At the HSE06 (relaxed in HSE06) + transition-state theory with r²SCAN prefactors level, oxygen vacancy in amorphous Ga2O3 (structure 4, 180 atoms per cell) (remark: a learned potential made the glass; not checked against measurements; corrected for the glass's own relaxation; a lower path may be missing) shows an activation energy of the defect's diffusivity (charge +2, 100 to 400 °C) of 1.48 eV and a log10 of the diffusivity's Arrhenius prefactor in cm²/s (charge +2, 100 to 400 °C) of -1.8. At the r²SCAN + transition-state theory level, H interstitial in an amorphous In-Ga mixed oxide (In:Ga = 2:1 by moles of metal) (structure 8, 180 atoms per cell) (remark: a learned potential made the glass; the activation energy is too high, to judge by measurements) shows an activation energy of the defect's diffusivity (charge +1, 100 to 400 °C) of 1.33 eV and a log10 of the diffusivity's Arrhenius prefactor in cm²/s (charge +1, 100 to 400 °C) of -1.4. At the HISS + transition-state theory with r²SCAN prefactors level, H interstitial in an amorphous In-Zn mixed oxide (In:Zn = 1:2 by moles of metal) (structure 6, 156 atoms per cell) (remark: a learned potential made the glass; the activation energy is too high, to judge by measurements; the highest saddle's energy is only estimated) shows an activation energy of the defect's diffusivity (charge +1, 100 to 400 °C) of 1.31 eV and a log10 of the diffusivity's Arrhenius prefactor in cm²/s (charge +1, 100 to 400 °C) of -0.5. At the DD-PBE0 + transition-state theory with r²SCAN prefactors level, an O vacancy in amorphous Ga-Zn oxide (Ga:Zn = 2:1) (168-atom sample no. 7) (remark: a learned potential made the glass; not checked against measurements; corrected for the glass's own relaxation) shows an activation energy of the defect's diffusivity (charge +2, 100 to 400 °C) of 1.88 eV and a log10 of the diffusivity's Arrhenius prefactor in cm²/s (charge +2, 100 to 400 °C) of -1.5.